crystal; space group; case; theory; remark; result
FePdCo2; I4/mmm; +2.4% biaxial strain in the (001) plane, other dimensions held; DFT (LDA); -; "density of states N(E) averaged over approximately EF ± 0.2 eV 1.138 states/eV per atom; avg. Fermi velocity vF 2.888 10⁵ m/s; spin polarisation in the vicinity of the Fermi level -72.41 %; largest local magnetic moment (spin contribution) 2.723 μ_B"
La2GaAl2As; Imm2; +2.4% biaxial strain in the (001) plane, other dimensions held; DFT-PBE; -; "density of states N(E) averaged over approximately EF ± 0.2 eV 0.267 states/eV per atom; strain-induced change in total energy 11.61 meV/atom; average in-plane stress (tensile positive) 2.989 GPa"
NiAg; No. 166; on the lattice of NiCu; DFT-PBEsol; doubtful; density of states N(E) averaged over approximately EF ± 0.2 eV 0.786 states/eV per atom
TiWS₃Se; No. 156; -; GFN1-xTB (tight binding); -; "density of states N(E) averaged over approximately EF ± 0.2 eV 0.331 states/eV per atom; G_Hill 21.92 GPa; Young's modulus (Voigt–Reuss–Hill average) 58.57 GPa; elastic modulus C11 161.1 GPa; elastic modulus C12 41.24 GPa; elastic modulus C13 16.80 GPa"